Computed values

LaP12Ru4 in Im-3 | DFT-r2SCAN | formation energy: -0.77 eV per atom
CoCrFeSi in F-43m | DFT-PBE | density: 7.33 g/cm³ | energy above competing phases: 76 meV/atom | cohesive energy: 4.94 eV/atom | states at Fermi level: 0.63 per eV per atom